With ωB97X-D3(BJ), we obtain for the gas-phase silylation reaction CuI + Si2H6 → Cu(SiH3) + SiH3I a length of the newly formed Cu–Si bond in the first product of 2.25 Å, a MBO(Cu–Si) for the new bond in the first product of 1.07, a Hirshfeld stockholder charge on the first product's copper atom of 0.23 e, a r_Si–I (new bond in product 2) of 2.42 Å, a Mayer bond index for the Si-I bond formed in the second product of 1.14 and a partial atomic charge of silicon in the second product (Hirshfeld method) of 0.28 e.
Calculations on the gas-phase silylation Cu(iPr-amd) + SiH4 → Cu(SiH3) + HiPr-amd (HiPr-amd: N,N'-diisopropylacetamidine, iPr-amd: N,N'-diisopropylacetamidinate) with ωB97X-D3(BJ) yield a length of the newly formed Cu–Si bond in the first product of 2.25 Å, a MBO(Cu–Si) for the new bond in the first product of 1.07, a Hirshfeld stockholder charge on the first product's copper atom of 0.23 e, a r_H–N (new bond in product 2) of 1.01 Å and a Mayer bond index for the H-N bond formed in the second product of 0.98.
Calculations on the gas-phase silylation Cu(Me-amd) + SiH4 → Cu(SiH3) + HMe-amd (HMe-amd: N,N'-dimethylacetamidine, Me-amd: N,N'-dimethylacetamidinate) with ωB97X-D3(BJ) yield a length of the newly formed Cu–Si bond in the first product of 2.25 Å, a MBO(Cu–Si) for the new bond in the first product of 1.07, a Hirshfeld stockholder charge on the first product's copper atom of 0.23 e, a r_H–N (new bond in product 2) of 1.00 Å and a Mayer bond index for the H-N bond formed in the second product of 0.97.
Calculations on the gas-phase silylation Cu(Me-amd) + Si2H6 → Cu(SiH3) + SiH3N(C(CH3)(NCH3))(CH3) (Me-amd: N,N'-dimethylacetamidinate) with ωB97X-D3(BJ) yield a length of the newly formed Cu–Si bond in the first product of 2.25 Å, a MBO(Cu–Si) for the new bond in the first product of 1.07, a Hirshfeld stockholder charge on the first product's copper atom of 0.23 e, a r_Si–N (new bond in product 2) of 1.76 Å, a Mayer bond index for the Si-N bond formed in the second product of 1.14 and a partial atomic charge of silicon in the second product (Hirshfeld method) of 0.32 e.
With ωB97X-D3(BJ), we obtain for the gas-phase silylation reaction CuCl + Si2H6 → Cu(SiH3) + SiH3Cl a length of the newly formed Cu–Si bond in the first product of 2.25 Å, a MBO(Cu–Si) for the new bond in the first product of 1.07, a Hirshfeld stockholder charge on the first product's copper atom of 0.23 e, a r_Si–Cl (new bond in product 2) of 2.05 Å, a Mayer bond index for the Si-Cl bond formed in the second product of 1.13 and a partial atomic charge of silicon in the second product (Hirshfeld method) of 0.34 e.